Simulation summary

WCo5(10-10) surface [P-62m, #189], 15.1 Å slab by HSE06 hybrid DFT => calculated band gap 0.00 eV
PdNi4(100) surface [C2/m, #12], 3.6 Å slab by DFT-LDA (remark: doubtful: it includes the strain energy of another functional's geometry) => surface energy 2.89 J/m2
W2MoSe2Te4 [P-6m2], Fe substituting for Mo, 1 in 4 by rVV10 => net spin moment of the cell 1.994 μB, largest spin moment on one atom 1.971 μB
BaSrCa2Pt [P2/m, #10] by r²SCAN+D3(BJ)-ATM => density of states within about 0.4 eV of the Fermi level 0.761 states/eV per atom
V2AgO6 [P-1, #2], neutral vanadium-on-silver antisite, 36-atom host supercell by r2SCAN meta-GGA => calculated widest gap near the Fermi level 0.603 eV, calculated gap between filled and empty levels 0.467 eV
chalcopyrite silver aluminum diselenide [I-42d, #122], phosphorus on the aluminum site (P_Al), 1 of 8 replaced by optPBE-vdW => substitution energy 3.49 eV
zirconium diselenide(100) surface [Pca21, #29], 6.7 Å slab by DFT (PBEsol) => calculated band gap 0.76 eV; vs lab value: bulk ZrSe2 (1T, P-3m1): band gap 1.1 eV
Na2ThAg2Se4 [C2/m], K substituting for Na, 1 in 8 by r2SCAN meta-GGA => lattice constant a 15.43 Å, lattice constant b 4.249 Å, lattice constant c 7.882 Å, mean distance from the doped site to its 6 nearest neighbours 3.328 Å, change in volume per atom 1.429 %
Ba4Bi2S(010) surface [C2/m, #12], 9.6 Å slab by r2SCAN meta-GGA => ionization energy 2.17 eV
ordered Cd0.6Zn0.4Te(100) surface [I-4m2, #119], 6.7 Å slab by HISS => ionization energy 5.90 eV
PbClI [P4/nmm] by WC (remark: doubtful: it includes the strain energy of another functional's geometry) => energy of formation -0.98 eV/atom
Cd4HgSSe4 [Imm2], (100) surface, 8.6 Å film by vdW-DF2 (remark: doubtful: it includes the strain energy of another functional's geometry) => surface energy 0.33 J/m2
Sr2PtNiO6 [R-3, #148] by HSE06 hybrid DFT => calculated widest gap near the Fermi level 0.758 eV, calculated gap between filled and empty levels 0.758 eV
K2AgVCl6(10-10) surface [P-3m1, #164], 11.9 Å slab by DFT (PBEsol) => net moment 0.20 μB/atom
MgPbBr4 [P2/m, #10] by MACE-MPA-0+D3(BJ) (machine-learned potential) => lowest optical phonon at the zone centre (negative if imaginary) 43.11 cm⁻¹
dicalcium plumbide(100) surface [Pnma, #62], 7.4 Å slab by DFT-LDA (remark: doubtful: it includes the strain energy of another functional's geometry) => surface energy 0.78 J/m2